At the G0W0 with spin-orbit coupling level, Mg2CdTeSe2 in Cmc2_1 shows a computed band gap Eg of 3.28 eV.